Computed values

Sr2AlGe2 (space group C2/m, no. 12) by r2SCAN => bulk modulus 41 GPa
MoCo3Ni4 (space group I4/mmm) by r2SCAN => elastic constant (C11) 294 GPa, elastic constant (C12) 215 GPa, elastic constant (C13) 159 GPa, elastic constant (C33) 350 GPa, elastic constant (C44) 142 GPa, elastic constant (C66) 162 GPa
La3Ni2Rh2As4 (space group P-3m1, no. 164) by r2SCAN => electrons per atom (filled shells, La 5d) 2.2, electrons per atom (filled shells, La 4f) 0.2, band centre from the Fermi level (filled shells, La 4f) -1.72 eV, electrons per atom (filled shells, Ni 3d) 8.9, band centre from the Fermi level (filled shells, Ni 3d) -1.57 eV, electrons per atom (filled shells, Rh 4d) 8.3
IrInGa (space group Pnma, no. 62) by r2SCAN => unscreened plasma energy of free electrons 4.99 eV, least unscreened plasma energy over polarisations 4.23 eV, lowest plasmon 15.25 eV, sunlight absorbed by an opaque piece 45 %, daylight through a 10 nm film 28 %, width of hyperbolic range 0.00 eV